Computed values

## Ti vacancy in a stack of monoclinic HfO2(010) between TiN(001) electrodes, located in the electrode at a distance of 4.2 Å from interface #1, CN = 6 (N), areal concentration 9.4×10¹³ cm⁻²
HSE results
remark: one site in one model; a hybrid's energy for a metal is a doubtful reference; not checked against measurements
formation energy at the electrode's Fermi level (against hcp Ti): 3.30 eV

## B interstitial in a monoclinic ZrO$_2$(010) stack sandwiched between TiN(001) electrodes, with 5.5 more O atoms per nm², 1.2 Å from the outermost atomic plane of the electrode at interface 1, 9.2×10¹³ cm⁻²
HSE results
remark: one site in one model; includes a wider rearrangement of the stack; not checked against measurements
formation energy at the electrode's Fermi level (against α-rhombohedral B): -1.61 eV

## orthorhombic Hf$_{0.5}$Zr$_{0.5}$O$_2$ MIM capacitor with (111)-oriented TiN electrodes, 5.6 added O atoms per nm² and one Hf replaced by Ti, 3.0 Å into the orthorhombic Hf$_{0.5}$Zr$_{0.5}$O$_2$ from the electrode's terminating plane at interface 1, site bound to 7 O atoms, 6.3×10¹³/cm²
GGA-PBEsol results
remark: one site in one model; not checked against measurements
formation energy at the electrode's Fermi level (against hcp Ti and hcp Hf): 0.50 eV

## La_Hf substitution in the W(110)/amorphous HfO$_2$/W(110) sandwich containing 6.2 extra O per nm², in a-HfO$_2$, 9.1 Å from the outermost atomic plane of the electrode at interface 2, coordinated by 7 O, 8.8×10¹³ cm⁻²
LAK results
remark: one site in one model; includes a wider rearrangement of the stack; not checked against measurements
energy to form the defect with electrons exchanged at the electrode Fermi level and atoms with dhcp lanthanum and hcp hafnium: -0.99 eV